First-principles data

Crystal, Space group, Case, Theory, Remark, Result
HfSiO4, I41/amd, "N on O's site, charge +3, spin 1, about C1 symmetry, nucleus: O with 1 Si at 1.63 Å and 2 Hf at 2.15 to 2.22 Å, 2.92 Å from the atom with the most spin", r2SCAN on HSE06 geometries, "this charge is never the stable one; a lower, rearranged state exists; in a test radical the isotropic part was over 25% off the all-electron value", isotropic ¹⁷O hyperfine coupling a -2.63 MHz; axial ¹⁷O hyperfine coupling b (A∥ = a + 2b) -1.67 MHz
α-quartz SiO2, P3_221, "defect pair of carbon incorporated on the silicon sublattice and fluorine incorporated on the oxygen sublattice (C_Si–F_O), charge 0, spin 1/2, about C1 symmetry, nucleus: O with 1 C at 1.36 Å and 1 Si at 1.64 Å, 1.36 Å from the atom with the most spin", DD-PBE0 on HSE06 geometries, -, isotropic ¹⁷O hyperfine coupling a -14.7 MHz; axial ¹⁷O hyperfine coupling b (A∥ = a + 2b) -17.1 MHz; quadrupole coupling eQVzz/h of ¹⁷O -9.43 MHz; net spin on the atom (in its Voronoi cell) 0.086 electrons
monoclinic HfO2, -, "tantalum incorporated on the hafnium sublattice (Ta_Hf), charge 0, spin 1/2, about C1 symmetry, nucleus: O with 1 Ta at 2.01 Å and 2 Hf at 2.07 to 2.13 Å, 2.01 Å from the atom with the most spin", HSE06 hybrid DFT, -, isotropic ¹⁷O hyperfine coupling a 4.52 MHz; axial ¹⁷O hyperfine coupling b (A∥ = a + 2b) -3.09 MHz; quadrupole coupling eQVzz/h of ¹⁷O -1.54 MHz; field-gradient asymmetry η 0.87; net spin on the atom (in its Voronoi cell) 0.031 electrons; net s spin on the atom (in its PAW sphere) -0.001 electrons
sapphire (Al2O3), -, "defect pair of nitrogen incorporated on the oxygen sublattice and an oxygen monovacancy (N_O–V_O), charge +2, spin 1/2, about C1 symmetry, nucleus: O with 4 Al at 1.87 to 1.96 Å, 2.57 Å from the atom with the most spin", DD-PBE0 on HSE06 geometries, -, isotropic ¹⁷O hyperfine coupling a -9.43 MHz; axial ¹⁷O hyperfine coupling b (A∥ = a + 2b) -5.07 MHz; quadrupole coupling eQVzz/h of ¹⁷O 2.54 MHz; net spin on the atom (in its Voronoi cell) 0.026 electrons
monoclinic ZrO2, -, "interstitial carbon (C_i), charge +3, spin 1/2, about C1 symmetry, nucleus: O with 1 C at 1.35 Å and 3 Zr at 2.25 to 2.43 Å, 1.35 Å from the atom with the most spin", HSE06 hybrid DFT, this charge is never the stable one, isotropic ¹⁷O hyperfine coupling a -26.3 MHz; axial ¹⁷O hyperfine coupling b (A∥ = a + 2b) -17.0 MHz; quadrupole coupling eQVzz/h of ¹⁷O -7.74 MHz; field-gradient asymmetry η 0.41; net spin on the atom (in its Voronoi cell) 0.094 electrons; net s spin on the atom (in its PAW sphere) 0.003 electrons
bixbyite In2O3, Ia-3, "interstitial nitrogen (N_i), charge +1, spin 1, about C1 symmetry, nucleus: O with 4 In at 2.17 to 2.23 Å, 2.72 Å from the atom with the most spin", HSE06 hybrid DFT, -, isotropic ¹⁷O hyperfine coupling a -4.02 MHz; axial ¹⁷O hyperfine coupling b (A∥ = a + 2b) -2.41 MHz; net spin on the atom (in its Voronoi cell) 0.032 electrons; net s spin on the atom (in its PAW sphere) 0.001 electrons; net p spin on the atom (in its PAW sphere) 0.027 electrons
Si2N2O, Cmc21, "Al on Si's site, charge +1, spin 1, about C1 symmetry, nucleus: O with 2 Si at 1.61 to 1.64 Å, 2.71 Å from the atom with the most spin", HSE06 hybrid DFT, -, isotropic ¹⁷O hyperfine coupling a -1.83 MHz; axial ¹⁷O hyperfine coupling b (A∥ = a + 2b) -2.95 MHz; quadrupole coupling eQVzz/h of ¹⁷O -5.36 MHz; field-gradient asymmetry η 0.21; net spin on the atom (in its Voronoi cell) 0.030 electrons; net s spin on the atom (in its PAW sphere) 0.001 electrons
tetragonal SrTiO3, I4/mcm, "magnesium incorporated on the titanium sublattice (Mg_Ti), charge -1, spin 1/2, about C1 symmetry, nucleus: O with 2 Ti at 1.88 to 2.03 Å and 2 Sr at 2.63 to 2.66 Å, 2.77 Å from the atom with the most spin", DD-PBE0 on HSE06 geometries, this charge is never the stable one; some of the distortion may be the host's own, isotropic ¹⁷O hyperfine coupling a -1.49 MHz; axial ¹⁷O hyperfine coupling b (A∥ = a + 2b) -3.37 MHz; quadrupole coupling eQVzz/h of ¹⁷O -1.12 MHz; net spin on the atom (in its Voronoi cell) 0.017 electrons
rutile TiO2, P4_2/mnm, "titanium monovacancy (V_Ti), charge 0, spin 1, about C1 symmetry, nucleus: O with 1 O at 1.21 Å and 2 Ti at 2.41 to 2.61 Å, 1.21 Å from the atom with the most spin", DD-PBE0 on HSE06 geometries, the state is in doubt, isotropic ¹⁷O hyperfine coupling a -26.3 MHz; axial ¹⁷O hyperfine coupling b (A∥ = a + 2b) 38.0 MHz; quadrupole coupling eQVzz/h of ¹⁷O -9.76 MHz; net spin on the atom (in its Voronoi cell) 0.828 electrons
wurtzite ZnO, -, "defect pair of fluorine incorporated on the oxygen sublattice and nitrogen incorporated on the oxygen sublattice (F_O–N_O), charge +1, spin 1/2, about Cs symmetry, nucleus: O with 4 Zn at 1.93 to 1.98 Å, 3.21 Å from the atom with the most spin, mean of 2 alike", HSE06 hybrid DFT, -, isotropic ¹⁷O hyperfine coupling a -1.45 MHz; axial ¹⁷O hyperfine coupling b (A∥ = a + 2b) -1.76 MHz; quadrupole coupling eQVzz/h of ¹⁷O -0.56 MHz; field-gradient asymmetry η 0.31; net spin on the atom (in its Voronoi cell) 0.008 electrons; net p spin on the atom (in its PAW sphere) 0.007 electrons
hexagonal La2O3, P-3m1, "defect pair of interstitial hydrogen and interstitial hydrogen (H_i–H_i), charge -1, spin 1/2, about C2 symmetry, nucleus: O with 4 La at 2.36 to 2.45 Å and 1 H at 2.46 Å, 2.46 Å from the atom with the most spin, mean of 2 alike", PBEsol on HSE06 geometries, this charge is never the stable one, isotropic ¹⁷O hyperfine coupling a -8.16 MHz; axial ¹⁷O hyperfine coupling b (A∥ = a + 2b) -10.1 MHz; quadrupole coupling eQVzz/h of ¹⁷O -0.56 MHz; net spin on the atom (in its Voronoi cell) 0.062 electrons
monoclinic Ga2O3, -, "defect pair of nitrogen incorporated on the oxygen sublattice and a gallium monovacancy (N_O–V_Ga), charge +3, spin 1/2, on the Ga site with 4 O at a mean 1.84 Å and the O site with 3 Ga at a mean 1.91 Å, about Cs symmetry, nucleus: O with 3 Ga at 1.86 to 1.92 Å, 3.89 Å from the atom with the most spin", DD-PBE0 on HSE06 geometries, -, isotropic ¹⁷O hyperfine coupling a -7.69 MHz; axial ¹⁷O hyperfine coupling b (A∥ = a + 2b) -1.44 MHz; quadrupole coupling eQVzz/h of ¹⁷O 6.07 MHz; net spin on the atom (in its Voronoi cell) 0.008 electrons